Computed values

Formula; Case; Theory; Remark; Interplanar spacing of cation planes 1 and 2, indexed from the surface with the higher vacuum energy level [Å]; Interplanar spacing of cation planes 2 and 3, indexed from the surface with the higher vacuum energy level [Å]; Interplanar spacing of cation planes 3 and 4, indexed from the surface with the higher vacuum energy level [Å]; Interplanar spacing of cation planes 4 and 5, indexed from the surface with the higher vacuum energy level [Å]; Interplanar spacing of cation planes 5 and 6, indexed from the surface with the higher vacuum energy level [Å]
freestanding (001)-oriented monoclinic Hf0.5Zr0.5O2 (P21/c) thin film with a thickness of 6 cation layers; interleaved Hf and Zr planes, both faces modified with 1 NH-for-O replacement(s) each per 27 Å² cell; r²SCAN+rVV10; "not checked against measurements; sensitive to the arrangement of H"; 2.625; 2.634; 2.629; 2.635; 2.622